Compound & Symmetry & Theory & Remark & Result \\
\hline
MgBeZnSe$_3$ & #156 & DFT-r2SCAN & without LO-TO splitting & highest phonon wavenumber at q = 0 (without LO–TO splitting) 517 cm^-1 \\
PtPdSi & #216 & TM & - & D(E) averaged from about 0.2 eV below to about 0.2 eV above E$_F$ 0.469 states/eV per atom; Fermi-surface average of v$_F$ 6.194 10⁵ m/s \\